Ti3Pd5 [P4/mmm, #123], Cd-on-Pd substitution (CdPd) (next to 5 Pd and 5 Ti), x_Cd = 10% / r2SCAN meta-GGA / lattice parameter a 3.291 Å / lattice parameter c 11.56 Å / average distance from the impurity site to the 10 nearest atoms 2.818 Å / ΔV_atom/V_atom 1.959 %
CrPdP [P-62m] / HSE06 hybrid DFT / calculated electronic band gap 0.00 eV
Ti3PdPt2In3 [P-6, #174] / DFT (PBEsol) (remark: doubtful: the cell and its end members may not have kept one structure) / formation energy referenced to the P-62m phases of TiPdIn and TiPtIn 12.53 meV atom⁻¹
Ru2Ni2Cu3 [R3m, #160], (11-20)-oriented surface, 3.9 Å thick layer / r2SCAN meta-GGA (remark: doubtful) / vacuum work function 4.31 eV
LuBiO2 [R-3m, #166], (11-20)-oriented surface, 5.1 Å thick layer / vdW-DF-cx / D(E) averaged from about 0.2 eV below to about 0.2 eV above E_F 0.113 states/eV per atom
FeNi7 [I4/mmm], neutral Ni vacancy (next to 12 Ni), 32-atom cell / DFT (PBEsol) / D(E) averaged from about 0.4 eV below to about 0.4 eV above E_F 1.149 states/eV per atom / total magnetic moment per cell 28.18 μB / highest spin moment of any atom 2.829 μB
HfZr2S3Se3, neutral S vacancy (VS) (next to 1 Hf and 2 Zr) in a sheet, 27-atom supercell / HSE06 hybrid DFT / calculated maximum gap around the Fermi energy 1.549 eV
HgGeS [P3m1], (11-20) surface, 7.1 Å film / DFT-LDA / electron affinity (EA) 4.41 eV
MgSc2Zn [P4mm, #99], neutral Zn vacancy (VZn), 32-atom supercell / r2SCAN meta-GGA / D(E) averaged from about 0.4 eV below to about 0.4 eV above E_F 0.972 states/eV per atom
HfTiInN [P-3m1, #164] / PBEsol+DMFT / largest paramagnetic-state d-shell local moment at long times 0.104 μB / largest unscreened (instantaneous) d-shell local moment 1.568 μB
Sc2AsTe [R-3m] / DFT-LDA / D(E) averaged from about 0.4 eV below to about 0.4 eV above E_F 0.473 states/eV per atom
Rh4CuAl3 [R-3m, #166], neutral Al vacancy (VAl) (8-fold site), vs. pure elements, 32 atoms/cell / OFR2 (remark: doubtful: it includes the strain energy of another functional's geometry) / defect formation enthalpy ΔH_f 3.87 eV
Al8PAs3Sb4 [Pm, #6], neutral Sb vacancy (VSb) (site 4 of 4), vs. pure elements, 32 atoms/cell / HSE06 hybrid DFT (remark: doubtful: it includes the strain energy of another functional's geometry) / defect formation enthalpy ΔH_f 3.41 eV
Zn4SSeTe2 [I-4, #82], Cl-on-Se substitution (ClSe), substituted fraction x = 1/4 / HSE06 hybrid DFT / calculated maximum gap around the Fermi energy 2.156 eV / calculated electronic gap between occupied and empty levels 0.000 eV
Mn3Fe4 [C2/m, #12], (110)-oriented surface, 7.6 Å thick layer / HSE06 hybrid DFT / D(E) averaged from about 0.2 eV below to about 0.2 eV above E_F 0.357 states/eV per atom / degree of spin polarisation around E_F -37.54 % / highest spin moment of any atom 3.643 μB
potassium ditungstate [P2_1/c, #14], (010)-oriented surface, 13.7 Å thick layer / HSE06 hybrid DFT / average nearest-neighbor distance 1.967 Å / separation of the film's two opposite outermost atomic planes 12.01 Å / smallest interatomic separation 1.748 Å
TiIrSi [Pnma, #62] / r2SCAN+SOC / D(E) averaged from about 0.4 eV below to about 0.4 eV above E_F 0.610 states/eV per atom
potassium astatide [Fm-3m, #225], neutral H at an interstitial site (H_{i}), 32-atom supercell / DD-RSH-CAM / calculated maximum gap around the Fermi energy 4.386 eV / calculated electronic gap between occupied and empty levels 4.386 eV / total magnetic moment per cell 1 μB
antifluorite lithium oxide / DFT-LDA / calculated smallest valence-to-conduction band gap at the same k-point 5.472 eV
A-lanthana, Si-on-O substitution (SiO) (6-fold site), substituted fraction x = 1/18 / HSE06 hybrid DFT / energy of substitution 8.66 eV
kesterite CZTS, O-on-S substitution (OS), substituted fraction x = 1/16 / MACE-MPA-0 (machine-learned potential) / energy of substitution -0.82 eV
In2GaP2Sb [Cm, #8], Sn-on-In substitution (SnIn) (next to 3 P and 1 Sb), substituted fraction x = 1/12 / HSE06 hybrid DFT / calculated maximum gap around the Fermi energy 0.454 eV / calculated electronic gap between occupied and empty levels 0.000 eV
CuSeO4 [C2/c], Ta substituting for Se, 1 in 6 / DFT (PBEsol) / total magnetic moment per cell 5 μB / highest spin moment of any atom 0.606 μB
BaAl2Te4 [P4/nbm], (100) surface, 12.7 Å film / DFT-LDA / electron affinity (EA) 3.86 eV